r2SCAN ΔSCF on r2SCAN+rVV10 geometries gives a surface Rh atom (bonded to 9 Rh, and to Cl of the adsorbate; 0.1 Å above the adsorbate-free surface's top heavy atom) beside intact adsorbed PCl3 on uncovered (111) face of rhodium (areal coverage of 1.01 per square nanometer) (remark: its lab check passed, but had no case like this; at best metastable, as a reacted form is lower) a Rh 3d5/2 binding energy (referenced to the Fermi level, calibrated to one measured line) of 306.92 eV, a ΔBE(Rh 3d5/2) vs. the substrate peak of -0.30 eV, an initial-state contribution to the Rh 3d5/2 core-level shift relative to the substrate peak of -0.37 eV and a screening component of the substrate-referenced rhodium 3d5/2 binding-energy shift of 0.07 eV.